formula	symmetry	method	mixing energy relative to AgBr and AgCl in the Fm-3m structure [meV/atom]
ordered AgBr0.5Cl0.5	P4/mmm, #123	GFN1-xTB (tight binding)	-3.246